Calculations on HfTiSn2C4 (space group P3m1) (-3% biaxial strain in the (11-20) plane, other dimensions held) with DFT-r2SCAN yield a mean NN distance of 2.078 Å, a distance from hafnium to the closest atom in its first coordination shell of 2.113 Å and a largest Hf–ligand distance in the first coordination shell of 2.126 Å.